Ni₂CoP (space group P4̄) | r2SCAN+rVV10 (remark: the magnetic order is undecided) | net moment 0.20 μB per atom
PdH2S4O14 (space group P21/c) | r2SCAN+rVV10 (remark: the magnetic order is undecided) | net moment 0.10 μB per atom
hexagonal Cr₅Si₃ (space group P6₃/mcm) | r2SCAN+rVV10 | net moment 0.33 μB per atom
InBi₂Te₃ (space group I4/mmm) | r2SCAN+rVV10 | net moment 0.00 μB per atom
Ag2ScInTe4 (space group I-4) | r2SCANh | net moment 0.00 μB per atom
Zn₂GeSe₄ (space group I4̄) | HSE06 hybrid DFT | net moment 0.00 μB per atom
SnAgCoGe₂ (space group P2/c) | r2SCAN meta-GGA | net moment 0.00 μB per atom
Sr2TaP2 (space group P42/mnm) | r2SCAN meta-GGA | net moment 0.00 μB per atom
WPt₂O₅ (space group R3̄m) | r2SCAN meta-GGA (remark: the magnetic order is undecided) | net moment 0.09 μB per atom
In₂TiC (space group P4/nmm) | r2SCAN meta-GGA | net moment 0.00 μB per atom
CuYTeS (space group P2₁/c) | r2SCAN+rVV10 | net moment 0.00 μB per atom
AgCl₂ (space group C2/m) | r2SCAN+rVV10 | net moment 0.00 μB per atom
Nb₄TiTe₈ (space group P6₃/mmc) | r2SCAN meta-GGA (remark: the magnetic order is undecided) | net moment 0.00 μB per atom
Rh₃F₄ (space group P1̄) | r2SCAN meta-GGA (remark: the magnetic order is undecided) | net moment 0.05 μB per atom
BaZnTi2N4 (space group P6122) | r2SCAN meta-GGA | net moment 0.00 μB per atom
Ga₂BiO₅ (space group Pnnm) | r2SCAN+rVV10 | net moment 0.00 μB per atom